Calculated properties

crystal	space group	method	mean atomic volume [Å^3/atom]
SrCaZr2O6	P4/mmm	PBE	14.3